Calculated properties

harmonic transition-state theory on r²SCAN+rVV10//rev-vdW-DF2 gives the reaction HCHO* → HCO* + H* on Ru(0001) precovered with 5.9 Cl per nm² (1.02 nm² cell) (remark: the same calculation in rev-vdW-DF2 missed its lab check on clean surfaces' barriers) a decadic logarithm of the forward rate coefficient in s⁻¹ at 200 °C of 13.0, a decadic logarithm of the forward rate coefficient in s⁻¹ at 300 °C of 13.1, a decadic logarithm of the forward rate coefficient in s⁻¹ at 400 °C of 13.1 and a base-10 logarithm of the per-site reverse rate constant in s⁻¹ at 300 °C and unit coverages of 6.2. harmonic transition-state theory on RPBE//rev-vdW-DF2 predicts that the elementary step CHC(O)O* + * → CC(O)O* + H* on Ir(100) has a decadic logarithm of the forward rate coefficient in s⁻¹ at 200 °C of 3.2, a decadic logarithm of the forward rate coefficient in s⁻¹ at 300 °C of 5.0, a decadic logarithm of the forward rate coefficient in s⁻¹ at 400 °C of 6.3 and a base-10 logarithm of the per-site reverse rate constant in s⁻¹ at 300 °C and unit coverages of 4.5.